{"formula": "In2B3", "sg": "Immm", "xc": "DFT (r2SCAN)", "formation enthalpy [eV per atom]": 0.3}